Calculated properties

Formula, Case, Theory, Remark, Quadrupole coupling C_Q of ¹⁷O [MHz]
amorphous InGaZnO4 (cooled at 3 K/ps), "O atom (bonded to 2 In and 1 Ga; to 2 In, 1 Ga and 1 Zn without the defect; 2.88 Å from the defect) at an O vacancy holding two H (charge +2; as one H on metal and a hydroxyl; the missing O was bonded to 2 In and 1 Ga; nearest metals Ga at 1.9 Å, In at 2.0 Å, In at 2.3 Å, Ga at 3.3 Å and Zn at 3.6 Å)", LAK on r²SCAN geometries, such values missed their lab check; a learned potential made the glass, 3.35